Simulation summary

With r²SCAN, we obtain for Ba6Hf5TiO18 in Cmmm a magnetic moment per atom of 0.00 μB/atom.

With r²SCAN, we obtain for CsNdNi4Ge4 in P4/mmm (remark: 4f moments left out) a magnetic moment per atom of 0.00 μB/atom.

Calculations on PtPdLiSb in P4/nmm, tetragonal with r²SCAN yield a magnetic moment per atom of 0.00 μB/atom.

With r²SCAN, we obtain for Co3Mn3Ge2P in P-62m, hexagonal a magnetic moment per atom of 1.32 μB/atom.

Calculations on Be7ZnCd2Te10 in P1, triclinic with r²SCAN+rVV10 yield a magnetic moment per atom of 0.00 μB/atom.

Calculations on LiZrPdIn in F-43m with r²SCAN yield a magnetic moment per atom of 0.00 μB/atom.

With r²SCAN, we obtain for FeW2B2 in P4/mbm, tetragonal a magnetic moment per atom of 0.00 μB/atom.

With r²SCAN+rVV10, we obtain for KBaCu2Sb2 in P-3m1 a magnetic moment per atom of 0.00 μB/atom.

Calculations on Ba3BN3 in P63/m, hexagonal with r²SCAN yield a magnetic moment per atom of 0.00 μB/atom.

With r²SCAN, we obtain for Zn4MgCaN4 in P-3m1, trigonal a magnetic moment per atom of 0.00 μB/atom.

With HSEsol, we obtain for V2Be3O8 in C2, monoclinic a magnetic moment per atom of 0.00 μB/atom.

Calculations on Mo2TiC2 in P-3m1, trigonal with PBEsol yield a magnetic moment per atom of 0.00 μB/atom.